Calculated properties

HSE06 gives Mn12Ge11O33(CO3) (P1) a density of 4.73 g/cm³.
r2SCAN gives a (001)-oriented BaIrSb2 surface (Cmcm) a surface energy of 0.65 J/m².